Computed values

Compound & Symmetry & System & Method & Remark & Surface energy [J m-2] \\
\hline
NaNi2Ge2 & I-42m & (001) surface, no spin & r2SCAN & - & 0.97 \\
Sc$_{3}$Zr$_{4}$Ir$_{4}$Cu$_{3}$Sn$_{3}$Sb$_{4}$ & C2 & (22-3)-oriented surface & r2SCAN & may be polar & 1.66 \\
Y2O2Te & I4/mmm & (103) surface & r2SCAN & - & 0.80 \\
Ti$_{5}$N$_{2}$ & C2/c & (510)-oriented surface & r2SCAN & - & 2.28 \\
Li$_{4}$MgO$_{3}$ & R-3m & (0001)-oriented surface & r2SCAN & - & 0.58 \\
Cd2SiAs2Br2 & I-42d & (110) surface & r²SCAN+rVV10 & perhaps lowered by a distortion & 0.48 \\
CuBe$_{3}$AlO$_{5}$ & P6$_{3}$mc & (10-11)-oriented surface & r²SCAN+U & may be polar & 1.52 \\
KIn$_{3}$Cl$_{4}$ & R3m & (11-20)-oriented surface & r²SCAN+rVV10 & - & 0.20 \\
Nb2Fe2CoSi & Cmcm & (110) surface & r2SCAN & - & 2.65 \\
NaAl$_{2}$SnP$_{3}$ & R3m & (11-23)-oriented surface & r²SCAN+rVV10 & may be polar & 1.01 \\
Zr$_{15}$Ag$_{2}$Hg$_{2}$Sn & P4$_{2}$/m & (120)-oriented surface & r²SCAN+rVV10 & - & 2.03 \\
LiAlSiTe4 & I-4 & (121) surface & r²SCAN+rVV10 & - & 0.46 \\
Zn$_{6}$As$_{3}$Br$_{2}$Cl & I2$_{1}$2$_{1}$2$_{1}$ & (106)-oriented surface & r2SCAN & - & 0.41 \\
MoO$_{3}$ & I-42d & (110)-oriented surface & r2SCAN & - & 0.42 \\
AgNi$_{2}$O$_{4}$ & P2/m & (10-1)-oriented surface & r2SCAN & - & 0.68 \\
TiNi$_{15}$Si$_{4}$ & P4/mmm & (001)-oriented surface, no spin & r2SCAN & - & 2.60 \\